DFT results

Zr8Ni3Au [C222, no. 21] by HSE03 -> near-Fermi-level density of states (DOS, window half-width ≈ 0.4 eV) 0.926 states/eV per atom
Ba4Ga3Ge [Pmm2], neutral Ge vacancy, 32-atom cell by PBEsol -> near-Fermi-level density of states (DOS, window half-width ≈ 0.4 eV) 0.948 states/eV per atom
Co2PtNi2Al5 [P4mm, no. 99] by LAK -> near-Fermi-level density of states (DOS, window half-width ≈ 0.4 eV) 0.453 states/eV per atom
Ti7VCN7 [R3m, no. 160] by r2SCAN+SOC -> near-Fermi-level density of states (DOS, window half-width ≈ 0.4 eV) 0.430 states/eV per atom
CaLa2Ag6 [P6/mmm, no. 191], substitutional Zr impurity at the La site (Zr_La), 1 of 6 replaced by HSE12s -> near-Fermi-level density of states (DOS, window half-width ≈ 0.4 eV) 0.602 states/eV per atom
TiMo3STe7 [Pm, no. 6] by r2SCAN -> near-Fermi-level density of states (DOS, window half-width ≈ 0.4 eV) 0.449 states/eV per atom
TiVCSi [Pmm2], neutral C vacancy, 32-atom cell by r2SCAN -> near-Fermi-level density of states (DOS, window half-width ≈ 0.4 eV) 0.631 states/eV per atom
ordered Ba0.5Ca0.5NiSi [P4mm, no. 99] by r2SCAN+SOC -> near-Fermi-level density of states (DOS, window half-width ≈ 0.4 eV) 0.667 states/eV per atom
Ti3Cu4Ge2 [P31m] by HSE06 -> near-Fermi-level density of states (DOS, window half-width ≈ 0.4 eV) 0.351 states/eV per atom
Cu2AlTeSe2 [Cmc2_1, no. 36] by mBEEF -> near-Fermi-level density of states (DOS, window half-width ≈ 0.4 eV) 0.556 states/eV per atom
Sr3Mg4Y [P4/mmm, no. 123], neutral Sr self-interstitial (Sr_i), supercell of 32 atoms by SCAN+rVV10 -> near-Fermi-level density of states (DOS, window half-width ≈ 0.4 eV) 0.839 states/eV per atom
ordered Sc2P0.5As0.5Bi [P2/m, no. 10], neutral Sc vacancy (V_Sc) (next to 2 As, 3 Bi and 1 P), supercell of 32 atoms by r2SCAN -> near-Fermi-level density of states (DOS, window half-width ≈ 0.4 eV) 0.316 states/eV per atom